Computed values

| crystal | space group | case | method | remark | isotropic ⁶⁹Ga hyperfine coupling a [MHz] | axial ⁶⁹Ga hyperfine coupling b (A∥ = a + 2b) [MHz] |
|---|---|---|---|---|---|---|
| β-Ga2O3 | - | N_i, charge 0, spin 1/2, about C1 symmetry, nucleus: Ga with 3 O at 1.82 to 1.84 Å and 1 N at 1.89 Å, 1.89 Å from the atom with the most spin | HSE06 | the isotropic part lacks core polarization | -71.7 | 5.24 |
| hexagonal GaN | - | Pt_Ga, charge 0, spin 3/2, about C3v symmetry, nucleus: Ga with 4 N at 1.93 to 1.95 Å, 3.2 Å from the atom with the most spin, mean of 3 alike | r2SCAN on HSE06 geometries | the isotropic part lacks core polarization; in a test radical the isotropic part was over 25% off the all-electron value | -1.12 | 0.91 |
| GaInO4Zn | P2/m | N_O-V_In pair, Ga and Zn ordered in rows, charge 0, spin 1, on the In site with 6 O at a mean 2.19 Å and the O site with 1 Ga and 3 In at a mean 2.15 Å, about C1 symmetry, nucleus: Ga with 5 O at 1.86 to 2.09 Å, 4.49 Å from the atom with the most spin | HSE06 | the isotropic part lacks core polarization | -2.13 | 0.18 |
| cubic GaP | - | V_Ga, charge -2, spin 1/2, about C3v symmetry, nucleus: Ga with 4 P at 2.32 to 2.39 Å, 4.48 Å from the atom with the most spin, mean of 6 alike | r2SCAN on HSE06 geometries | the isotropic part lacks core polarization; in a test radical the isotropic part was over 25% off the all-electron value | -9.15 | -0.30 |